Calculated properties

zinc-blende GeSi, Cd_{Si} by DD-RSH-CAM → dNN(Cd–Ge) at q = +1 2.53 angstrom, Δr(Cd) from the lattice site, q = +1 0.02 angstrom, dNN(Cd–Ge) at q = 0 2.50 angstrom, Δr(Cd) from the lattice site, q = 0 0.00 angstrom, dNN(Cd–Ge) at q = -1 2.50 angstrom, Δr(Cd) from the lattice site, q = -1 0.00 angstrom
Ge, Cd_{Ge} by DD-RSH-CAM → dNN(Cd–Ge) at q = 0 2.49 angstrom, Δr(Cd) from the lattice site, q = 0 0.03 angstrom, dNN(Cd–Ge) at q = -1 2.49 angstrom, Δr(Cd) from the lattice site, q = -1 0.02 angstrom